{"compound": "Mg2Ni3As", "space_group": "R-3m, rhombohedral", "system": "Cu_Ni, 1 out of 12", "method": "r²SCAN+rVV10", "electronic density of states near the Fermi level (within about 0.4 eV) [states/eV per atom]": 0.471}
{"compound": "TiVAl2", "space_group": "I4/mmm, tetragonal", "method": "DFT (r2SCAN)", "electronic density of states near the Fermi level (within about 0.4 eV) [states/eV per atom]": 0.627}
{"compound": "TiTaRuAl5", "space_group": "P4/mmm, tetragonal", "system": "neutral H_i, cell size N_atoms = 32", "method": "DFT (r2SCAN)", "electronic density of states near the Fermi level (within about 0.4 eV) [states/eV per atom]": 0.571}
{"compound": "GaB2As2Sb", "space_group": "Cm, monoclinic", "system": "neutral F_i, cell size N_atoms = 30", "method": "HSE12s", "electronic density of states near the Fermi level (within about 0.4 eV) [states/eV per atom]": 0.067}
{"compound": "LaGe3", "space_group": "R-3m", "system": "Si substituting for Ge (12-fold site), 2.78% Si", "method": "DFT (r2SCAN)", "remark": "doubtful", "electronic density of states near the Fermi level (within about 0.4 eV) [states/eV per atom]": 0.454}
{"compound": "SnPt3SSe7", "space_group": "P3m1, trigonal", "system": "neutral V_Se (site 4 of 7), cell size N_atoms = 36", "method": "r²SCAN+D3(BJ)", "electronic density of states near the Fermi level (within about 0.4 eV) [states/eV per atom]": 0.193}
{"compound": "TaW4Si10", "space_group": "I4/mmm", "method": "DFT-PBEsol", "electronic density of states near the Fermi level (within about 0.4 eV) [states/eV per atom]": 0.177}
{"compound": "NbAu2", "space_group": "Cmmm, orthorhombic", "method": "r²SCAN+SOC", "electronic density of states near the Fermi level (within about 0.4 eV) [states/eV per atom]": 0.332}
{"compound": "B11 TiAg", "space_group": "P4/nmm", "system": "Cd substituting for Ag, 1 in 16", "method": "DFT-PBEsol", "electronic density of states near the Fermi level (within about 0.4 eV) [states/eV per atom]": 0.596}
{"compound": "HfTa4Nb2C7", "space_group": "P-1, triclinic", "method": "hybrid DFT (HSE06)", "electronic density of states near the Fermi level (within about 0.4 eV) [states/eV per atom]": 0.244}
{"compound": "La5Co2Ge", "space_group": "Fmmm, orthorhombic", "system": "neutral Ge_Co, cell size N_atoms = 32", "method": "hybrid DFT (HSE06)", "electronic density of states near the Fermi level (within about 0.4 eV) [states/eV per atom]": 0.666}
{"compound": "Ti5Te4", "space_group": "I4/m, tetragonal", "system": "Ta_Ti (12-fold site), 1 out of 15", "method": "DFT (r2SCAN)", "electronic density of states near the Fermi level (within about 0.4 eV) [states/eV per atom]": 0.776}
{"compound": "Hf3TiCr2Ir2", "space_group": "I4mm, tetragonal", "method": "DFT (r2SCAN)", "remark": "doubtful", "electronic density of states near the Fermi level (within about 0.4 eV) [states/eV per atom]": 0.566, "spin polarization around the Fermi energy [%]": -61.89, "arithmetic mean of the Voigt and Reuss shear moduli [GPa]": 78.26, "VRH-averaged elastic modulus E [GPa]": 203.6, "highest spin magnetic moment among all atomic sites [μ_B]": 1.754, "Hf2CrIr–Ti2CrIr mixing energy (P4/mmm endmembers as reference) [meV per atom]": 12.70}
{"compound": "TaNbC", "space_group": "P3m1, trigonal", "system": "Sc_Nb (site 4 of 5), 6.67% Sc doping", "method": "DFT-PBEsol", "electronic density of states near the Fermi level (within about 0.4 eV) [states/eV per atom]": 0.444}
{"compound": "Mg2TiIn3S8", "space_group": "R-3m, rhombohedral", "method": "DFT-PBEsol", "electronic density of states near the Fermi level (within about 0.4 eV) [states/eV per atom]": 0.274, "spin polarization around the Fermi energy [%]": 69.15, "highest spin magnetic moment among all atomic sites [μ_B]": 0.689}
{"compound": "PtCoO2", "space_group": "R-3m", "system": "Ca substituting for Pt, 25% Ca", "method": "hybrid DFT (HSE06)", "electronic density of states near the Fermi level (within about 0.4 eV) [states/eV per atom]": 0.051}
{"compound": "Sr2RhNi3Sb4", "space_group": "P-4m2, tetragonal", "system": "neutral V_Ni (5-fold site), cell size N_atoms = 30", "method": "hybrid DFT (HSE06)", "electronic density of states near the Fermi level (within about 0.4 eV) [states/eV per atom]": 0.425}
{"compound": "ordered ZrW0.5Mo1.5", "space_group": "R-3m, rhombohedral", "system": "Ti_W, 1 out of 4", "method": "DFT (LDA)", "electronic density of states near the Fermi level (within about 0.4 eV) [states/eV per atom]": 0.697}
{"compound": "WMoCu2Al8", "space_group": "P312, trigonal", "system": "neutral B_i, cell size N_atoms = 36", "method": "DFT (r2SCAN)", "electronic density of states near the Fermi level (within about 0.4 eV) [states/eV per atom]": 0.460}
{"compound": "NiAuTe4", "space_group": "P2/m, monoclinic", "system": "As_Au, 1 out of 4", "method": "hybrid DFT (HSE06)", "electronic density of states near the Fermi level (within about 0.4 eV) [states/eV per atom]": 0.397}
{"compound": "Cu3AsTe4", "space_group": "I-42m", "method": "DFT-PBEsol", "electronic density of states near the Fermi level (within about 0.4 eV) [states/eV per atom]": 0.423}
{"compound": "SrLaCoH6", "space_group": "F-43m, cubic", "system": "neutral V_La, cell size N_atoms = 36", "method": "rev-vdW-DF2", "electronic density of states near the Fermi level (within about 0.4 eV) [states/eV per atom]": 0.308, "highest spin magnetic moment among all atomic sites [μ_B]": 0.000}
{"compound": "SrRuP", "space_group": "P4/nmm, tetragonal", "system": "neutral V_Sr, cell size N_atoms = 24", "method": "DFT (r2SCAN)", "electronic density of states near the Fermi level (within about 0.4 eV) [states/eV per atom]": 0.508}
{"compound": "1T-HfTe2", "space_group": "P-3m1, trigonal", "system": "La_Hf, 1 out of 9", "method": "HSE06+D3(BJ)", "electronic density of states near the Fermi level (within about 0.4 eV) [states/eV per atom]": 0.159}
{"compound": "antiperovskite Fe3ZnC", "system": "Ga_Zn, 1 out of 8", "method": "DFT (r2SCAN)", "electronic density of states near the Fermi level (within about 0.4 eV) [states/eV per atom]": 0.792, "spin polarization around the Fermi energy [%]": -58.49, "total spin magnetic moment of the cell [μ_B]": 55.99, "highest spin magnetic moment among all atomic sites [μ_B]": 2.421}
{"compound": "Ti4O5", "space_group": "I4/m, tetragonal", "system": "Sn_Ti, 1 out of 16", "method": "hybrid DFT (HSE06)", "remark": "doubtful: the cell isn't fully relaxed", "electronic density of states near the Fermi level (within about 0.4 eV) [states/eV per atom]": 0.232}
{"compound": "ZrCu5Al7", "space_group": "C2, monoclinic", "system": "neutral Al_Cu (next to 6 Al and 4 Cu), cell size N_atoms = 26", "method": "DFT (r2SCAN)", "electronic density of states near the Fermi level (within about 0.4 eV) [states/eV per atom]": 0.258}
{"compound": "FeCo2F6", "space_group": "P-31m, trigonal", "method": "OFR2", "remark": "doubtful: the cells may differ in a second way, such as a distortion that only some of them made, so their differences needn't come from the stated change", "electronic density of states near the Fermi level (within about 0.4 eV) [states/eV per atom]": 0.597, "spin polarization around the Fermi energy [%]": 5.62}
{"compound": "Cu3AsSe4", "space_group": "Pmn2_1, orthorhombic", "method": "DFT-PBEsol", "electronic density of states near the Fermi level (within about 0.4 eV) [states/eV per atom]": 0.392}
{"compound": "TlSe-type In0.5Ga0.5Se", "space_group": "I4/mcm, tetragonal", "system": "neutral He_i, cell size N_atoms = 32", "method": "DFT-PBEsol", "electronic density of states near the Fermi level (within about 0.4 eV) [states/eV per atom]": 0.131}
{"compound": "Pd4PtNiGe3", "space_group": "P1, triclinic", "system": "neutral V_Ge (site 1 of 3), cell size N_atoms = 27", "method": "DFT-PBEsol", "electronic density of states near the Fermi level (within about 0.4 eV) [states/eV per atom]": 0.417}
{"compound": "CoAg2Al2", "space_group": "I4mm, tetragonal", "method": "PBEsol+SOC", "electronic density of states near the Fermi level (within about 0.4 eV) [states/eV per atom]": 0.523, "highest spin magnetic moment among all atomic sites [μ_B]": 0.553, "maximum magnitude of the site-projected orbital moment [μ_B]": 0.025}